Sc on Si's site in 3C-SiC (F-43m) (charge -1) was studied in r²SCAN, where its Sc off-site displacement Δr equals 0.01 Å.